Computed values

Within r²SCAN, a Zn atom (neighbours O at 1.94, 1.97, 1.99 and 2.02 Å; nearest metal Zn at 2.72 Å; 4.17 Å from the defect) at an O vacancy with one H 2.1 Å away (charge 0; as H on metal; the missing O was bonded to 1 Ga and 3 Zn; the metals nearest to the vacant site are Ga at 1.7 Å, Zn at 2.1 Å, Zn at 2.4 Å, Zn at 2.4 Å and Zn at 3.3 Å) in amorphous gallium zinc oxide with an atomic Ga:Zn ratio of 1:2 (remark: not checked against measurements; a learned potential made the glass; it may ionize in a larger cell; the isotropic part lacks core polarization; this form is never the stable one in HSE06) is found to have an isotropic ⁶⁷Zn hyperfine coupling of 28.6 MHz, a principal ⁶⁷Zn hyperfine value (smallest in size) of 27.5 MHz, a principal ⁶⁷Zn hyperfine value (middle in size) of 27.9 MHz and a principal ⁶⁷Zn hyperfine value (largest in size) of 30.3 MHz. Within HSE06 on r2SCAN geometries, a Zn atom (neighbours O at 1.93, 1.98, 2.05 and 2.12 Å; nearest metal Zn at 2.60 Å; 4.77 Å from the defect) at an O vacancy holding one H (charge 0; as H on metal; the missing O was bonded to 1 Ga and 2 Zn; nearest metals Ga at 1.7 Å, Zn at 2.0 Å, Zn at 2.1 Å, Ga at 2.9 Å and Zn at 3.3 Å) in amorphous gallium zinc oxide with an atomic Ga:Zn ratio of 1:1 (remark: not checked against measurements; a learned potential made the glass; it may ionize in a larger cell; the isotropic part lacks core polarization; this form is never the stable one in HSE06) is found to have an isotropic ⁶⁷Zn hyperfine coupling of 19.2 MHz, a principal ⁶⁷Zn hyperfine value (smallest in size) of 18.8 MHz, a principal ⁶⁷Zn hyperfine value (middle in size) of 18.9 MHz and a principal ⁶⁷Zn hyperfine value (largest in size) of 19.8 MHz. Within r²SCAN, a Zn atom (neighbours O at 1.94, 1.96 and 2.02 Å; nearest metal Zn at 2.54 Å; 2.83 Å from the defect) at an O vacancy holding one H (charge 0; as H on metal; the missing O was bonded to 2 Ga and 1 Zn; nearest metals Ga at 1.9 Å, Ga at 2.1 Å, Zn at 2.5 Å, Zn at 2.8 Å and Zn at 2.8 Å) in amorphous gallium zinc oxide with an atomic Ga:Zn ratio of 1:5 (remark: not checked against measurements; a learned potential made the glass; it may ionize in a larger cell; the isotropic part lacks core polarization; this form is never the stable one in HSE06) is found to have an isotropic ⁶⁷Zn hyperfine coupling of 186 MHz, a principal ⁶⁷Zn hyperfine value (smallest in size) of 172 MHz, a principal ⁶⁷Zn hyperfine value (middle in size) of 179 MHz and a principal ⁶⁷Zn hyperfine value (largest in size) of 207 MHz. A Zn atom (neighbours O at 1.86, 1.88 and 1.91 Å; nearest metal Ga at 3.06 Å; 4.64 Å from the defect) at an O vacancy with two H 3.0 Å away (charge +1; as H2; the missing O was bonded to 1 Ga and 2 Zn; the metals nearest to the vacant site are Ga at 1.8 Å, Zn at 2.6 Å, Zn at 2.8 Å, In at 3.1 Å and Ga at 3.7 Å) in amorphous InGaZnO4 of low density (4.75 g/cm³) was studied in HSE06 on r2SCAN geometries (remark: not checked against measurements; a learned potential made the glass; the structure isn't a minimum in HSE06; the isotropic part lacks core polarization; this form is never the stable one in HSE06), where its isotropic ⁶⁷Zn hyperfine coupling equals 17.2 MHz, its principal ⁶⁷Zn hyperfine value (smallest in size) equals 16.4 MHz, its principal ⁶⁷Zn hyperfine value (middle in size) equals 16.9 MHz and its principal ⁶⁷Zn hyperfine value (largest in size) equals 18.2 MHz. A Zn atom (neighbours O at 1.94, 1.96, 2.03 and 2.08 Å; nearest metal Zn at 2.90 Å; 4.67 Å from the defect) at an O vacancy holding one H (charge 0; as H on metal; the missing O was bonded to 3 In and 1 Zn; nearest metals Zn at 2.3 Å, In at 2.3 Å, In at 2.3 Å, In at 2.6 Å and In at 3.0 Å) in amorphous In-Ga-Zn oxide (In:Ga:Zn = 1:3:6) was studied in HSE06 on r2SCAN geometries (remark: not checked against measurements; a learned potential made the glass; it may ionize in a larger cell; the isotropic part lacks core polarization; this form is never the stable one in HSE06), where its isotropic ⁶⁷Zn hyperfine coupling equals 44.5 MHz, its principal ⁶⁷Zn hyperfine value (smallest in size) equals 43.2 MHz, its principal ⁶⁷Zn hyperfine value (middle in size) equals 43.6 MHz and its principal ⁶⁷Zn hyperfine value (largest in size) equals 46.5 MHz.